DFT results

Au2Br6Np (C2/c, no. 15) by r²SCAN+rVV10 -> number of 5d electrons per gold atom in filled states 9.7, centre of gravity of the occupied Au 5d states with respect to the top of the valence band -2.22 eV, number of 6d electrons per neptunium atom in filled states 2.2, number of 5f electrons per neptunium atom in filled states 3.9, centre of gravity of the occupied Np 5f states with respect to the top of the valence band -1.67 eV, number of 4p electrons per bromine atom in filled states 5.2
Cs2Cu2NpSe4 (C2/m, no. 12) by r²SCAN+rVV10 -> number of 5p electrons per cesium atom in filled states 6.0, centre of gravity of the occupied Cs 5p states with respect to the top of the valence band -9.26 eV, number of 3d electrons per copper atom in filled states 9.7, centre of gravity of the occupied Cu 3d states with respect to the top of the valence band -2.04 eV, number of 6d electrons per neptunium atom in filled states 2.3, number of 5f electrons per neptunium atom in filled states 4.0
Ba3ClO2 (C2/m, no. 12) by r²SCAN+rVV10 -> number of 5p electrons per barium atom in filled states 5.8, centre of gravity of the occupied Ba 5p states with respect to the top of the valence band -13.40 eV, number of 2p electrons per oxygen atom in filled states 5.3, centre of gravity of the occupied O 2p states with respect to the top of the valence band -3.17 eV, number of 3p electrons per chlorine atom in filled states 5.7, centre of gravity of the occupied Cl 3p states with respect to the top of the valence band -5.33 eV
Ca5Si2Sb (I4/mcm) by DFT-r2SCAN -> number of 3p electrons per silicon atom in filled states 4.1, centre of gravity of the occupied Si 3p states with respect to the top of the valence band -1.92 eV, number of 5s electrons per antimony atom in filled states 1.8, centre of gravity of the occupied Sb 5s states with respect to the top of the valence band -9.46 eV, number of 5p electrons per antimony atom in filled states 4.9, centre of gravity of the occupied Sb 5p states with respect to the top of the valence band -2.61 eV
Ba4Pt (Cmce) by r²SCAN+rVV10 -> number of 5p electrons per barium atom in filled states 6.0, barium 5p band centre (filled states only, Fermi level at zero) -14.49 eV, number of 5d electrons per platinum atom in filled states 9.5, platinum 5d band centre (filled states only, Fermi level at zero) -3.21 eV
O6RhSr3Yb (R-3c, no. 167) by DFT-r2SCAN -> number of 5d electrons per ytterbium atom in filled states 1.2, centre of gravity of the occupied Yb 5d states with respect to the top of the valence band -3.43 eV, number of 4f electrons per ytterbium atom in filled states 13.1, centre of gravity of the occupied Yb 4f states with respect to the top of the valence band -1.38 eV, number of 4d electrons per rhodium atom in filled states 7.3, centre of gravity of the occupied Rh 4d states with respect to the top of the valence band -2.48 eV
BiCa3Na2O6 (C2/m, no. 12) by DFT-r2SCAN -> number of 6s electrons per bismuth atom in filled states 1.5, centre of gravity of the occupied Bi 6s states with respect to the top of the valence band -9.10 eV, number of 6p electrons per bismuth atom in filled states 1.4, centre of gravity of the occupied Bi 6p states with respect to the top of the valence band -4.11 eV, number of 2p electrons per oxygen atom in filled states 5.2, centre of gravity of the occupied O 2p states with respect to the top of the valence band -2.34 eV
Tl2NiI2Cl2 (Fmmm) by r²SCAN+U+rVV10 -> number of 6s electrons per thallium atom in filled states 2.0, centre of gravity of the occupied Tl 6s states with respect to the top of the valence band -3.91 eV, number of 6p electrons per thallium atom in filled states 0.9, number of 3d electrons per nickel atom in filled states 8.3, centre of gravity of the occupied Ni 3d states with respect to the top of the valence band -4.64 eV, number of 5p electrons per iodine atom in filled states 5.3
BaRuV2O8 (C2/m) by DFT-r2SCAN -> number of 2p electrons per oxygen atom in filled states 4.8, centre of gravity of the occupied O 2p states with respect to the top of the valence band -3.98 eV
BiGeO6Te (P-31c, no. 163) by DFT-r2SCAN -> number of 4p electrons per germanium atom in filled states 0.9, centre of gravity of the occupied Ge 4p states with respect to the top of the valence band -6.76 eV, number of 5s electrons per tellurium atom in filled states 1.3, centre of gravity of the occupied Te 5s states with respect to the top of the valence band -9.98 eV, number of 5p electrons per tellurium atom in filled states 1.5, centre of gravity of the occupied Te 5p states with respect to the top of the valence band -7.27 eV
Cr4KSe8V (P-1, no. 2) by DFT-r2SCAN -> number of 3p electrons per potassium atom in filled states 6.0, centre of gravity of the occupied K 3p states with respect to the top of the valence band -14.74 eV, number of 3d electrons per chromium atom in filled states 4.7, centre of gravity of the occupied Cr 3d states with respect to the top of the valence band -2.47 eV, number of 3d electrons per vanadium atom in filled states 3.7, centre of gravity of the occupied V 3d states with respect to the top of the valence band -1.86 eV
LiPb2CeSe4 (P2/m) by r²SCAN+rVV10 -> number of 4p electrons per selenium atom in filled states 4.7, centre of gravity of the occupied Se 4p states with respect to the top of the valence band -2.75 eV
CrF12Rb6 (P-1, no. 2) by DFT-r2SCAN -> number of 4p electrons per rubidium atom in filled states 6.0, centre of gravity of the occupied Rb 4p states with respect to the top of the valence band -7.89 eV, number of 3d electrons per chromium atom in filled states 3.7, centre of gravity of the occupied Cr 3d states with respect to the top of the valence band -3.22 eV, number of 2p electrons per fluorine atom in filled states 5.6, centre of gravity of the occupied F 2p states with respect to the top of the valence band -2.43 eV